Computed values

crystal; case; method; remark; result
hexagonal gallium(III) nitride; substitutional K impurity at the Ga site (KGa), spin state with total moment 0 μB for defect charge +2 and 1 μB for defect charge +1; HISS; "the spin is unsure; may be a broken-symmetry spin state; such values missed their lab check"; PL FWHM (0 K, electron capture, initial charge +2) 0.42 eV
underdense amorphous InGaZnO4 of density 4.75 g/cm³; "In atom (bonded to 5 O; to 6 O without the defect; 2.01 Å from the defect) at an O vacancy (charge 0; the missing O was bonded to 3 In; nearest metals In at 1.7 Å, In at 1.9 Å, In at 2.0 Å, Zn at 3.1 Å and Zn at 3.4 Å)"; r²SCAN; "such values missed their lab check, which had only other elements; a learned potential made the glass"; "C_Q(¹¹⁵In) -257 MHz; asymmetry parameter of the nuclear quadrupole interaction 0.46"
one Ar atom on free-standing monolayer 1H-MoS2 with one Mo vacancy; bound by physisorption; r2SCAN+rVV10; -; "distance from the midplane of the sheet 4.84 Å; distance to the defect center projected onto the sheet plane 0.07 Å; net Bader charge of argon -0.01 e; shortest distance between the guest Ar and the S atoms of the sheet 3.76 Å; maximum atomic displacement in the sheet 0.00 Å; total spin moment M_s 0.00 Bohr magnetons"
amorphous In-Ga-Zn oxide (In:Ga:Zn = 2:2:1); "O atom (bonded to 2 Ga and 1 Zn; 3.31 Å from the defect) at interstitial H (charge -1; as a hydroxyl; nearest metals In at 2.5 Å, Zn at 2.5 Å, In at 2.9 Å, Zn at 3.0 Å and In at 3.2 Å)"; r²SCAN; "such values missed their lab check; a learned potential made the glass; metals trap two of the electrons, and in HSE06 such forms are almost never as stable as charge +1; includes a lasting rearrangement of the glass"; "¹⁷O quadrupole coupling constant (C_Q) 5.31 MHz; asymmetry parameter of the nuclear quadrupole interaction 0.27"
isolated neutral Rh–Xe atom pair; lowest electronic state found, classical scattering, repulsive part of the potential, vs. center-of-mass energy; scalar-relativistic LDA; not checked against measurements; "diffusion cross section at 100 eV 5.33 Å²; diffusion cross section at 300 eV 3.51 Å²; diffusion cross section at 1000 eV 1.98 Å²; diffusion cross section at 3000 eV 1.08 Å²"
otherwise clean Si(111)-2×2 with adatoms; reaction CH3* + H* → CH4(g) (recombinative desorption) at an adatom and the nearest rest atom (Si-CH3 and Ge-H), 1.54 nm² simulation cell; RPBE//r2SCAN+rVV10; r2SCAN+rVV10 missed its lab check on barriers; "E_a 2.84 eV; E_a,rev (from adsorbed products) 2.21 eV"
the gas-phase dissociative ionization e⁻ + GaCl(AsH3) → GaCl + AsH3⁺ + 2 e⁻; -; PBE0-D3(BJ)//ωB97X-D3(BJ); not checked against measurements; 0 K thermochemical threshold energy 9.85 eV
Er-doped orthorhombic Pbcn HfO2 with 6.25% of cation sites doped and charge-compensating O vacancies on 1.56% of O sites; 0 GPa, Hf30Er2O63 quasirandom supercell, single configuration; HSE06 on r2SCAN+rVV10 geometries; "not checked against measurements; 4f levels left out"; "shift of the highest occupied level from its position in the polar Pca2_1 phase, using anion alignment -0.31 eV; CBO with respect to the polar Pca21 phase, aligned at the anions -0.23 eV"
the gas-phase ion-pair formation e⁻ + Ge(vinyl)3 → Ge(vinyl)2⁺ + C2H3⁻ + e⁻; -; B2GP-PLYP-D3(BJ)//ωB97X-D3(BJ); not checked against measurements; 0 K thermochemical threshold energy 9.49 eV
(110) face of tantalum with one silver atom incorporated substitutionally in its first atomic layer; -; r2SCAN+rVV10 on rescaled rev-vdW-DF2 geometries; the same calculation in rev-vdW-DF2 missed its lab check on pure metals; "E_f(Ag_Ta) with respect to solid Ag and Ta 0.03 eV; E_seg (vs. equivalent site 4.6 Å deep, negative when this site is preferred) -0.71 eV"
the aqueous cleavage of the Ge-H bond of Ge(SiH3)2F-H (a cluster model of SiGe) by F⁻; 3 further explicit waters, etchant at 1 mol/L, associative path; r2SCAN-D4/SMD//B3LYP-D4; this method missed its lab check; "ΔG_RC relative to isolated reactants (T = 25 °C) 26.9 kJ mol⁻¹; ΔG_TS1 vs. isolated reactants (Ge–O bond making plus 2 H transfers, T = 25 °C) 50.9 kJ mol⁻¹; G_rel of the intermediate (adduct, 25 °C, separated reactants as reference) 34.2 kJ mol⁻¹; Gibbs energy of the second transition state relative to the separated reactants (Ge-F forms, Ge-H breaks and 2 H transfers, 25 °C) 126.4 kJ/mol; Gibbs free energy change from the separated reactants to the product complex at 25 °C -2.3 kJ mol⁻¹"
a parallel bilayer of ZrSe2 on GaSe sliding from AbbA BcA to AbbA CaB stacking; sites lettered from the bottom, anions in capitals, strained to a common lattice; r2SCAN+rVV10; "not checked against measurements; the shear stress is rough"; peak interlayer shear stress (out of AbbA BcA stacking) 353 MPa
tetragonal P42/nmc Hf0.5Zr0.5O2 with Al substituting 12.5% of the cation sites and F substituting 6.25% of the anion sites; 0 GPa, Hf14Zr14Al4O60F4 quasirandom supercell, single configuration; r²SCAN; "not checked against measurements; the tetragonal cell is distorted, and is tetragonal only on average"; calculated energy band gap (counting any defect levels) 4.64 eV
elementary step *Si3H8 + *F → *SiH3SiH2SiH2 + *HF on the Si-terminated (011) surface of PtSi (b < a < c setting); -; harmonic transition-state theory on RPBE//rev-vdW-DF2; only an estimate, as no saddle converged; "log10 of the forward rate constant in site⁻¹ s⁻¹ at 200 °C and unit coverages -7.1; log10 of the forward rate constant in site⁻¹ s⁻¹ at 300 °C and unit coverages -3.7; log10 of the forward rate constant in site⁻¹ s⁻¹ at 400 °C and unit coverages -1.3; 300 °C reverse rate constant per site at unit coverages, log10(k/s⁻¹) 2.9"
interstitial hydrogen in amorphous indium gallium zinc oxide (In:Ga:Zn = 4:2:3); -; HSE06; "a learned potential made the glass; probably too shallow; leaves out levels buried in the valence band"; SD over sites of the filled KS level of H, q = -1 0.23 eV
the reaction Ta(N(CH3)2)4* → Ta(N(CH3)2)3* + N(CH3)2* on Al-terminated Al3Ta(110); -; RPBE//rev-vdW-DF2; this method puts whole depositions too far uphill; reaction energy with each species adsorbed separately -1.36 eV